Calculated properties

α-cristobalite GeO2 (P41212), (101) surface, ending in O over O and Ge, from the bulk band edges
functional: r2SCAN meta-GGA
ionization potential: 8.7 eV

platinum diarsenide (PtAs2) (Pa-3), (111) surface, 3 As termination above As, from the bulk band edges
functional: r2SCAN meta-GGA
ionization potential: 5.2 eV

4H-aluminum nitride, (11-20) surface, AlN termination above AlN, from the bulk band edges
functional: r2SCAN meta-GGA
ionization potential: 6.3 eV

IrRuBiBa3O9 (Cc), (110) surface, a half-occupied layer of Ba2Bi2 termination above O and 2 O, from the bulk band edges
functional: r2SCAN meta-GGA
ionization potential: 3.1 eV